DFT results

Rb3AuBr2 [I4/mmm], Ba substituting for Rb (next to 4 Au and 2 Br), 1 in 15 | DFT-r2SCAN (remark: doubtful) | energy of substitution -0.54 eV
rubidium copper vanadium sulfide (RbCu2VS4) [Ama2, No. 40], K incorporated on the Rb sublattice, site fraction 1/4 | DFT-PBEsol | energy of substitution 0.13 eV